Simulation summary

Within LAK on r2SCAN geometries, a Ga atom (bonded to 4 O; 3.61 Å from the defect) at interstitial H (charge -1; as a hydroxyl; nearest metals Zn at 2.4 Å, Ga at 2.5 Å, Ga at 2.7 Å, Zn at 2.9 Å and Zn at 2.9 Å) in amorphous form of InGaZnO4 (remark: such values missed their lab check; a learned potential made the glass; it may ionize in a larger cell; metals trap two of the electrons, and in HSE06 such forms are almost never as stable as charge +1) is found to have a ⁷¹Ga NMR quadrupolar coupling parameter C_Q of -15.0 MHz. A Ga atom (bonded to 4 O; 3.80 Å from the defect) at an O vacancy holding one H (charge +1; as H on metal; the missing O was bonded to 1 In and 2 Ga; nearest metals Ga at 1.9 Å, Ga at 1.9 Å, In at 2.7 Å, Zn at 3.4 Å and In at 3.5 Å) in amorphous mixed oxide of indium, gallium and zinc in the atomic proportions 1:3:2 was studied in LAK on r2SCAN geometries (remark: such values missed their lab check; a learned potential made the glass), where its ⁷¹Ga NMR quadrupolar coupling parameter C_Q equals -14.0 MHz. Within LAK on r2SCAN geometries, a Ga atom (bonded to 5 O at 1.85 to 2.30 Å) in amorphous In-Ga-Zn oxide (In:Ga:Zn = 4:1:1) (defect-free, quenched sample 1) (remark: such values missed their lab check; a learned potential made the glass; the sign means little, as η is near 1) is found to have a ⁷¹Ga NMR quadrupolar coupling parameter C_Q of -18.0 MHz. Within LAK on r2SCAN geometries, a Ga atom (bonded to 5 O; 2.33 Å from the defect) at interstitial H (charge -1; as a hydroxyl; nearest metals Ga at 2.3 Å, Ga at 2.5 Å, Ga at 2.6 Å, Ga at 2.9 Å and Ga at 3.2 Å) in amorphous form of Ga2O3 (remark: such values missed their lab check; a learned potential made the glass; metals trap two of the electrons, and in HSE06 such forms are almost never as stable as charge +1; includes a lasting rearrangement of the glass) is found to have a ⁷¹Ga NMR quadrupolar coupling parameter C_Q of 14.0 MHz. A Ga atom (bonded to 4 O at 1.81 to 1.87 Å) in amorphous mixed oxide of indium, gallium and zinc in the atomic proportions 3:1:1 (defect-free, melt-quenched sample 2) was studied in LAK on r2SCAN geometries (remark: such values missed their lab check; a learned potential made the glass), where its ⁷¹Ga NMR quadrupolar coupling parameter C_Q equals -20.7 MHz. Within r²SCAN, a Ga atom (bonded to 4 O; 3.38 Å from the defect) at interstitial H (charge +1; as a hydroxyl; nearest metals Zn at 2.4 Å, Zn at 2.5 Å, Zn at 2.7 Å, Ga at 3.1 Å and Ga at 3.1 Å) in amorphous mixed oxide of indium, gallium and zinc in the atomic proportions 1:2:1 (remark: such values missed their lab check; a learned potential made the glass) is found to have a ⁷¹Ga NMR quadrupolar coupling parameter C_Q of 18.4 MHz and a ηQ of 0.50. Within HSE06 on r2SCAN geometries, a Ga atom (bonded to 4 O at 1.81 to 1.91 Å) in amorphous mixed oxide of indium, gallium and zinc in the atomic proportions 2:3:1 (defect-free, melt-quenched sample 1) (remark: such values missed their lab check; a learned potential made the glass; the sign means little, as η is near 1) is found to have a ⁷¹Ga NMR quadrupolar coupling parameter C_Q of -10.1 MHz. Within r²SCAN, a Ga atom (bonded to 4 O at 1.84 to 1.95 Å) in amorphous In-Ga-Zn oxide (In:Ga:Zn = 2:2:1) (defect-free, quenched sample 7) (remark: such values missed their lab check; a learned potential made the glass) is found to have a ⁷¹Ga NMR quadrupolar coupling parameter C_Q of 18.0 MHz and a ηQ of 0.84. Within LAK on r2SCAN geometries, a Ga atom (bonded to 4 O; 2.56 Å from the defect) at an O vacancy (charge +2; the missing O was bonded to 1 In, 1 Ga and 2 Zn; nearest metals Zn at 2.1 Å, In at 2.5 Å, Ga at 2.6 Å, Zn at 2.7 Å and Zn at 3.5 Å) in amorphous mixed oxide of indium, gallium and zinc in the atomic proportions 4:2:3 (remark: such values missed their lab check; a learned potential made the glass; includes a lasting rearrangement of the glass) is found to have a ⁷¹Ga NMR quadrupolar coupling parameter C_Q of 26.3 MHz. Within HSE06 on r2SCAN geometries, a Ga atom (neighbours O at 1.82, 1.85, 1.90 and 2.31 Å; H at 1.69 Å; nearest metal Ga at 2.95 Å; 1.69 Å from the defect) at an O vacancy holding one H (charge +1; as H on metal; the missing O was bonded to 3 In and 1 Ga; nearest metals Ga at 1.8 Å, In at 2.3 Å, In at 2.4 Å, Ga at 3.2 Å and In at 3.3 Å) in non-crystalline In-Ga oxide of metal composition In:Ga = 1:1 (remark: such values missed their lab check; a learned potential made the glass) is found to have a ⁷¹Ga NMR quadrupolar coupling parameter C_Q of -9.2 MHz and a ηQ of 0.40. Within LAK on r2SCAN geometries, a Ga atom (bonded to 4 O; 3.73 Å from the defect) at interstitial H (charge -1; as a hydroxyl; nearest metals Ga at 2.4 Å, Zn at 2.5 Å, Zn at 2.5 Å, Ga at 2.8 Å and In at 3.0 Å) in amorphous mixed oxide of indium, gallium and zinc in the atomic proportions 1:4:1 (remark: such values missed their lab check; a learned potential made the glass; it may ionize in a larger cell; metals trap two of the electrons, and in HSE06 such forms are almost never as stable as charge +1; the sign means little, as η is near 1) is found to have a ⁷¹Ga NMR quadrupolar coupling parameter C_Q of 15.1 MHz. Within HSE06 on r2SCAN geometries, a Ga atom (bonded to 4 O; 2.43 Å from the defect) at interstitial H (charge -1; as a hydroxyl; nearest metals Ga at 2.4 Å, In at 2.5 Å, In at 2.6 Å, Zn at 2.7 Å and In at 3.0 Å) in amorphous mixed oxide of indium, gallium and zinc in the atomic proportions 2:1:1 (remark: such values missed their lab check; a learned potential made the glass; it may ionize in a larger cell; metals trap two of the electrons, and in HSE06 such forms are almost never as stable as charge +1) is found to have a ⁷¹Ga NMR quadrupolar coupling parameter C_Q of 13.9 MHz. A Ga atom (bonded to 4 O at 1.80 to 1.88 Å) in non-crystalline Ga-Zn oxide of metal composition Ga:Zn = 1:2 (defect-free, melt-quenched sample 2) was studied in LAK on r2SCAN geometries (remark: such values missed their lab check; a learned potential made the glass), where its ⁷¹Ga NMR quadrupolar coupling parameter C_Q equals -15.0 MHz. A Ga atom (with a share of the trapped electrons; neighbours O at 1.84, 1.86 and 1.91 Å; nearest metal Ga at 2.59 Å; 1.44 Å from the defect) at an O vacancy (charge 0; the missing O was bonded to 2 Ga and 1 Zn; nearest metals Ga at 1.4 Å, Ga at 1.6 Å, Zn at 1.7 Å, Zn at 3.3 Å and Zn at 3.4 Å) in non-crystalline Ga-Zn oxide of metal composition Ga:Zn = 1:5 was studied in LAK on r2SCAN geometries (remark: such values missed their lab check; a learned potential made the glass), where its ⁷¹Ga NMR quadrupolar coupling parameter C_Q equals 16.3 MHz and its ηQ equals 0.43. Within HSE06 on r2SCAN geometries, a Ga atom (bonded to 4 O; 3.35 Å from the defect) at an O vacancy (charge 0; the missing O was bonded to 2 Ga and 1 Zn; nearest metals Ga at 1.6 Å, Ga at 1.8 Å, Zn at 2.5 Å, Ga at 3.0 Å and Ga at 3.3 Å) in non-crystalline Ga-Zn oxide of metal composition Ga:Zn = 5:1 (remark: such values missed their lab check; a learned potential made the glass) is found to have a ⁷¹Ga NMR quadrupolar coupling parameter C_Q of 25.8 MHz. A Ga atom (bonded to 5 O; 3.40 Å from the defect) at interstitial H (charge -1; as H on metal; nearest metals Zn at 1.6 Å, Ga at 2.4 Å, Zn at 2.8 Å, Zn at 2.9 Å and Zn at 3.0 Å) in amorphous mixed oxide of indium, gallium and zinc in the atomic proportions 1:3:6 was studied in LAK on r2SCAN geometries (remark: such values missed their lab check; a learned potential made the glass; usually not the lowest form at this charge), where its ⁷¹Ga NMR quadrupolar coupling parameter C_Q equals 18.8 MHz.